We ran r2SCAN on r2SCAN+rVV10 geometries on the adsorbed product of the step BCl3 → BCl2* + Cl* on Ir(111) (clean surface) (adsorbed at a surface density of 0.98 × 10¹⁴ per cm²) (remark: the product may have lower forms) and found that its WF after adsorption is 5.48 eV. When intact adsorbed SiHMe3 on Ru(0001) (clean surface) (adsorbed at a surface density of 0.99 × 10¹⁴ per cm²) is calculated with r2SCAN on r2SCAN+rVV10 geometries (remark: at best metastable, as a reacted form is lower), the WF after adsorption is 4.55 eV. When intact adsorbed Hf(OMe)4 on Mo(110) with half a monolayer of O adsorbed at three-fold hollows in a (2×1) pattern (adsorbed at a surface density of 0.89 × 10¹⁴ per cm²) is calculated with r2SCAN on r2SCAN+rVV10 geometries, the WF after adsorption is 4.25 eV. We ran r2SCAN on r2SCAN+rVV10 geometries on the adsorbed product of the step Ti(NMe2)4 → Ti(NMe2)3* + NMe2* on Cu(111) (clean surface) (adsorbed at a surface density of 1.14 × 10¹⁴ per cm²) (remark: the product may have lower forms) and found that its WF after adsorption is 3.28 eV. When intact adsorbed SiH2Cl2 on bare NiSi(010), in the setting Pnma, whose b is the shortest axis (coverage 0.89 per nm²) is calculated with r2SCAN on r2SCAN+rVV10 geometries (remark: the thin slab distorts; the surface is metastable, as it has a lower form; at best metastable, as a reacted form is lower), the WF after adsorption is 4.87 eV. We ran r2SCAN on r2SCAN+rVV10 geometries on reacted SiH2(NMe2)2 (split into C4H12N2Si (on Rh) and 2 × H (on Rh)) on Rh(111) (clean surface) (adsorbed at a surface density of 1.01 × 10¹⁴ per cm²) (remark: other products may be lower) and found that its WF after adsorption is 3.76 eV. When intact adsorbed O3 on clean TiN(100) slab (adsorbed at a surface density of 0.86 × 10¹⁴ per cm²) is calculated with r2SCAN on r2SCAN+rVV10 geometries (remark: at best metastable, as a reacted form is lower), the WF after adsorption is 3.78 eV. We ran r2SCAN on r2SCAN+rVV10 geometries on intact adsorbed EtSH on clean RuAl(110) slab (adsorbed at a surface density of 1.00 × 10¹⁴ per cm²) (remark: at best metastable, as a reacted form is lower) and found that its WF after adsorption is 3.79 eV.